Computed values

DFT-HSE06 gives a tellurium antisite on the selenium site (Te_Se) in Ge2TeSe in R3m (remark: further charges may be stable) a (2-/0) transition level above the valence band of 0.34 eV and a (2-/0) transition level below the conduction band of 0.11 eV.
r²SCAN with HSE06 band edges predicts that a chlorine-for-oxygen substitution (Cl_O) in STO (SrTiO3) in P4mm (site 1b at 0.5 0.5 0.02, in the growth that favours it most) (remark: further charges may be stable; By its imaginary polar vibration the perfect crystal would distort at 0 K, and these numbers are for the undistorted form) has a charge-state +1 formation energy (EF at the VB maximum) of -0.90 eV.